First-principles data

When Ag1 C2 Li1 (P-6m2) is calculated with DFT-r2SCAN, the K/μ is 2.27, the longitudinal elastic wave velocity (vl) is 4.45 km s⁻¹, the shear wave velocity is 2.35 km s⁻¹, the average elastic wave velocity vm is 2.62 km s⁻¹, the TD is 307 K and the minimum lattice thermal conductivity is 0.79 W/(m·K).